4H-carborundum, Cl_C-B_C, 4H polytype, charge -1, spin 1/2, on the hexagonal site of C and the quasi-cubic site of C, about C1 symmetry, nucleus: Si with 3 C at 1.83 to 1.84 Å, 1 Cl at 2.45 Å and 3 Si at 2.64 to 2.65 Å, with the most spin
functional: r2SCAN on HSE06 geometries
remark: the isotropic part lacks core polarization
Fermi-contact hyperfine coupling a for silicon-29: -154 MHz
axial component b of the ²⁹Si hyperfine tensor (A∥ = a + 2b): -43.6 MHz

diamond cubic elemental silicon (Fd-3m, #227), Pt_Si-Ga_Si, charge 0, spin 1/2, about Cs symmetry, nucleus: Si with 4 Si at 2.35 to 2.36 Å, 5.99 Å from the atom with the most spin, mean of 2 alike
functional: PBEsol on HSE06 geometries
remark: the isotropic part lacks core polarization
Fermi-contact hyperfine coupling a for silicon-29: -16.9 MHz
axial component b of the ²⁹Si hyperfine tensor (A∥ = a + 2b): -2.33 MHz